Calculations on an In atom (bonded to 5 O at 2.05 to 2.22 Å) in reduced-density amorphous InGaZnO4 (ρ = 4.75 g cm⁻³) (quenched structure 4, no defects) with r2SCAN (remark: such values missed their lab check, which had only other elements; a learned potential made the glass; the sign means little, as η is near 1) yield a quadrupole coupling C_Q of ¹¹⁵In of 93 MHz and a field-gradient asymmetry η of 0.97.